DFT results

| Compound | System | Functional | Remark | Mean ICOHP of the intact back bonds to As before the modification (surface Ga bonded to 1 Br of the added atoms) [eV] | Mean ICOHP of the intact back bonds to As after the modification (surface Ga bonded to 1 Br of the added atoms) [eV] |
|---|---|---|---|---|---|
| Br-covered GaAs(110) at a coverage of 5.9 Br atoms/nm², starting from the clean surface | surface area of 1.35 nm² per cell | r2SCAN+rVV10 | a rebuilt layer, which a real surface needn't reach; from a provisional projection | -5.17 | -5.08 |